| crystal | system | functional | ZPE correction to E_a (adsorbed state → TS) [eV] | zero-point energy difference, transition state minus isolated reactants [eV] | ZPE(adsorbed reactant state) − ZPE(separated reactants) [eV] | zero-point energy correction to the reaction energy relative to the separated reactants [eV] |
|---|---|---|---|---|---|---|
| α-cristobalite SiO2(101) surface with 4.9 single silanols/nm² | etch step (*O)2Si(OH)2 + H2O(g) → (*O)Si(OH)3 + *OH (H2O breaking the Si-O back bond; once the site has reacted with 1 H2O), 1.63 nm² cell | r2SCAN+rVV10 | -0.07 | 0.04 | 0.11 | 0.11 |